DFT results

Ni2Co2Mn [C2/m, No. 12] was studied in MEAM (force field) (remark: doubtful: the cell and its end members may not have kept one structure), where its alloy formation enthalpy from the I4/m parent compounds MnNi4 and MnCo4 equals -6.339 meV/atom.